DFT results

Compound, Space group, Theory, Result
TlPd5As, P4/mmm, SCAN, "near-Fermi-level density of states (DOS, window half-width ≈ 0.2 eV) 0.146 states/eV per atom"
B2InLuO6, R-3, MS1, mean atomic volume 11.0 Å^3/atom